Crystal  Space group  Case  Theory  Remark  Result  measured
alpha-Cl3Ti  R-3  atomically thin sheet, 1 layer thick  LDA  -  density of states within about 0.2 eV of the Fermi level 0.686 states/eV per atom; spin polarisation near the Fermi level 98.83 %; largest spin moment on one atom 0.735 μB  -
galena (PbS)  Fm-3m  (001) surface, 11.8 Å film  HSE06@PBE  -  electron affinity 2.9 eV  PbS (Fm-3m): electron affinity 4.6 eV (300 K)
Si  C2/m  neutral vacancy (site 3 of 4), 48-site supercell  HSE06  doubtful  net spin moment of the cell 0.002 μB  -
Sc2AlN3  P-3m1  neutral Sc vacancy (site 1 of 3), 48-atom cell  r2SCAN  doubtful: the moment doesn't fit the electron count, so bands are partly filled on this k-mesh  net spin moment of the cell 2.007 μB; largest spin moment on one atom 0.201 μB  -
GeO4Sn  P2_1  -  PBE0@PBE  -  computed band gap 4.8 eV  -
Al4Ni  I4/m  (001) surface plane, t_film = 9.7 Å  PBE  -  surface energy 0.9 J/m²  -
TiNbW2Al12  I4/mmm  neutral Al vacancy (next to 8 Al, 1 Nb, 1 Ti and 2 W), 32-atom cell, from the pure elements  PBEsol  -  formation energy 1.9 eV  -
Al2In4Se3Te3  -  atomically thin sheet  HSE06@PBE  doubtful  ionization potential 5.9 eV  -
GeN4Si2  Cc  Sb substituting for Ge, 1 out of 4  PBEsol  -  lattice constant b 9.518 Å; lattice constant c 5.717 Å  -
Al6GaInN8  Pm  neutral vacant N site (site 4 of 8), 32-site supercell  PBEsol  doubtful  net spin moment of the cell 0.487 μB; largest spin moment on one atom 0.051 μB  -
AsGaInP  R3m  (11-20) surface plane, t_film = 4.1 Å  HSE06  -  computed smallest direct gap 2.611 eV  -
AgCuS  Cmcm  (010) surface, 10.3 Å film  PBE+D3(BJ)  -  electron affinity 4.3 eV  -
L12 AlPt3  -  (111) surface plane, t_film = 8.9 Å  PBE  doubtful: it includes the strain energy of another functional's geometry  surface energy 1.8 J/m²  -
BaCClNS  P2_1/m  -  PBE0@PBE  -  computed band gap 5.9 eV  -
GeO8SiSn2  I-4  neutral vacant Sn site (8-fold site), 24-site supercell  PBEsol  -  mean outward shift of the defect site's first shell of neighbours 0.110 Å; largest shift of a host atom 0.302 Å  -
Cl4K2Pd  P4/mmm  neutral vacant Pd site, relative to the pure elements, supercell of 28 atoms  PBEsol  -  formation energy 3.6 eV  -
CoFePt  Imm2  (100) surface plane, t_film = 6.6 Å  RPBE  -  work function 4.3 eV  -
Nb2CAs MAX phase  P63/mmc  Bi substituting for As, 1 in 8  r2SCAN  -  density of states within about 0.4 eV of the Fermi level 0.354 states/eV per atom  -
CNH6F  R3m  atomically thin sheet, 2-layer  PBE+D3(BJ)  -  cleavage energy 0.4 J/m²  -
CdTe6Zn5  P1  I substituting for Te (site 2 of 6), 1 out of 12  r2SCAN  -  lattice constant a 4.401 Å; lattice constant b 7.681 Å; lattice constant c 11.65 Å; mean distance from the doped site to its 4 nearest neighbours 2.893 Å; change in volume per atom 2.408 %  -
CoO2Pt delafossite  -  Cu substituting for Co, 25% Cu-doped  PBEsol  -  lattice constant a 2.825 Å; lattice constant c 17.83 Å; mean distance from the doped site to its 6 nearest neighbours 1.969 Å; change in volume per atom 1.828 %  -
AlCuTi2  Pmmm  (110) surface plane, t_film = 4.6 Å  PBEsol  -  surface energy 1.9 J/m²  -
BiS3Sb  P2_1/m  -  PBEsol+D3(BJ)  doubtful: it includes the strain energy of another functional's geometry  formation energy -0.4 eV per atom  -
scheelite GeO4Zr  -  (001) surface plane, t_film = 7.9 Å  PBEsol  -  electron affinity 3.6 eV  -